Formula, Space group, Case, Theory, Mean lattice thermal conductivity at 300 K by the Boltzmann equation in HSE06 [W/(m K)], Lattice thermal conductivity in its worst direction at 300 K by the Boltzmann equation in HSE06 [W/(m K)], Ratio of the best direction's lattice thermal conductivity to the worst's at 300 K by the Boltzmann equation in HSE06, "Mean width of the phonons, as a share of their frequency, at 300 K by the Boltzmann equation in HSE06 [%]", Share of the lattice thermal conductivity that is tunnelling between modes at 300 K by the Boltzmann equation in HSE06 [%]
SrGaAsO, "P6_3mc, No. 186", temperature: 300, Boltzmann equation in the hybrid HSE06, 8.26, 4.51, 2.24, 1.00, 0.75
β-Sr2SiO4, P21/c, temperature: 300, Boltzmann equation in the hybrid HSE06, 1.66, 1.39, 1.47, 3.60, 26.29
Cu2MgSiSeS3, "Cm, No. 8", temperature: 300, Boltzmann equation in the hybrid HSE06, 4.92, 4.45, 1.17, 2.90, 2.80
ordered Mg0.5Hg0.5Se, "Pmn2_1, No. 31", temperature: 300, Boltzmann equation in the hybrid HSE06, 1.54, 1.02, 1.90, 3.64, 5.85